Task: estimate the PBEsol result for Ca₂PtRh₃ (No. 166) (remark: without LO-TO splitting).
Answer: top zone-centre optical mode 263 1/cm

Task: estimate the PBEsol result for Ba₃Al₂Zn (No. 123).
Answer: bulk elastic modulus 26 GPa